Task: estimate the r2SCAN + T-matrix and Boltzmann transport result for a Ca-for-Si substitution in 3C-carborundum (F-43m) (q = -1, 1 unpaired spin, defect density 1e20 cm⁻³, without phonon-carrier scattering) (remark: this method missed its lab check on dopants that give free carriers; leaves out scattering by the defect's spin or reorientation).
Answer: average defect scattering rate of 2 THz phonons from mass contrast alone 0.012 ns⁻¹, average defect scattering rate of 3 THz phonons from mass contrast alone 0.071 ns⁻¹, average defect scattering rate of 4 THz phonons from mass contrast alone 0.27 ns⁻¹, average defect scattering rate of 6 THz phonons from mass contrast alone 2.3 ns⁻¹, average defect scattering rate of 8 THz phonons from mass contrast alone 17 ns⁻¹ and average defect scattering rate of 12 THz phonons from mass contrast alone 20 ns⁻¹

Task: estimate the PBEsol (partly with r2SCAN force constants) + T-matrix and Boltzmann transport result for a N-for-O substitution in β-gallium sesquioxide (C2/m) (3-fold O site (bonded to 2 tetrahedral Ga), q = +1, off-site N, without phonon–carrier scattering, defect density 1e20 cm⁻³) (remark: the same calculation in r2SCAN missed its lab check on dopants that give free carriers).
Answer: average defect scattering rate of 1.5 THz phonons from mass contrast alone 0.00033 ns⁻¹, average defect scattering rate of 2 THz phonons from mass contrast alone 0.0012 ns⁻¹, average defect scattering rate of 3 THz phonons from mass contrast alone 0.0074 ns⁻¹, average defect scattering rate of 4 THz phonons from mass contrast alone 0.021 ns⁻¹ and average defect scattering rate of 6 THz phonons from mass contrast alone 1.5 ns⁻¹